TaSi [P6<sub>3</sub>/mmc], (0001) face, 9.8 Å thick; LDA; surface energy: 1.52 J m⁻²
scheelite-type HfGeO<sub>4</sub>, (001) face, 7.9 Å thick; PBEsol (remark: doubtful: it includes the strain energy of another functional's geometry); surface energy: 1.17 J m⁻²